Task: estimate the HISS result for a vacancy of Si in α-quartz SiO2 in P3221 (net spin 0 μB at charge 0 and 1 μB at charge -1, in a metastable form at charge 0) (remark: may be a broken-symmetry spin state; one charge is never the lowest (negative U)).
Answer: mass-weighted atomic displacement between the relaxed 0 and -1 charge states 7.97 amu^½ Å and largest single-atom relaxation between charge states 0 and -1 0.62 Å

Q: What does r2SCAN meta-GGA give for a F–vacancy defect pair (F$_{\mathrm{O}}$–V$_{\mathrm{O}}$) in monoclinic HfO$_2$ (on O bonded to 4 Hf at 2.20 Å on average and O bonded to 3 Hf at 2.08 Å on average, magnetization 0 μB per cell at charge +1 and 1 μB per cell at charge 0)?
A: The mass-weighted atomic displacement between the relaxed +1 and 0 charge states is 2.35 amu^½ Å and the largest single-atom relaxation between charge states +1 and 0 is 0.12 Å.

Q: What does HSE06 hybrid DFT give for a Ge–vacancy defect pair (Ge$_{\mathrm{Si}}$–V$_{\mathrm{N}}$) in β-Si$_3$N$_4$ (3-fold Si-coordinated N site, mean distance 1.74 Å, total magnetic moment 1 μB for q = -2 and 0 μB for q = -3, metastable configuration for q = -2) (remark: it has rearranged away from the named sites)?
A: The mass-weighted atomic displacement between the relaxed -2 and -3 charge states is 2.59 amu^½ Å and the largest single-atom relaxation between charge states -2 and -3 is 0.26 Å.

Q: What does HSE06 hybrid DFT give for a N antisite on the Ga site in wurtzite GaN (spin magnetic moments of 1 and 0 μB in charge states +3 and +2, respectively)?
A: The mass-weighted atomic displacement between the relaxed +3 and +2 charge states is 1.93 amu^½ Å and the largest single-atom relaxation between charge states +3 and +2 is 0.17 Å.

Task: estimate the r2SCAN meta-GGA result for B substituting for Si in 4H-SiC (at the h site of Si, total magnetic moment 1 μ_B for q = 0 and 0 μ_B for q = -1).
Answer: mass-weighted atomic displacement between the relaxed 0 and -1 charge states 1.61 amu^½ Å and largest single-atom relaxation between charge states 0 and -1 0.33 Å

Task: estimate the HISS result for a Ga-vacancy complex (Ga$_{\mathrm{Si}}$–V$_{\mathrm{Si}}$) in diamond cubic Si in Fd$\bar{3}$m, cubic (spin magnetic moments of 0 and 1 μB in charge states +1 and 0, respectively).
Answer: mass-weighted atomic displacement between the relaxed +1 and 0 charge states 3.17 amu^½ Å and largest single-atom relaxation between charge states +1 and 0 0.32 Å